Computed values

[r²SCAN on HSE06 geometries] monoclinic ZrO2 (P21/c), Nb on Zr's site next to Sc on Zr's site, charge +1, spin 1/2, about C1 symmetry (remark: a lower, rearranged state exists): total net spin on niobium atoms = 0.00 electrons, total net spin on oxygen atoms = 1.05 electrons, total net spin on scandium atoms = -0.01 electrons, total net spin on zirconium atoms = -0.04 electrons